Simulation summary

LaCuW2O8 (space group P-1)
functional: HSE06
calculated electronic band gap: 2.70 eV

Nd2Ga2Se (space group R-3m)
functional: r2SCAN
ΔE_f: -1.39 eV atom⁻¹

Pr2Al2Ge (space group Immm)
functional: r2SCAN
ΔE_f: -0.48 eV atom⁻¹

SrZrN2 (space group R-3m)
functional: r2SCAN
mass density: 5.89 g cm⁻³
ΔE vs. competing phases: -85 meV atom⁻¹
cohesion energy: 5.83 eV atom⁻¹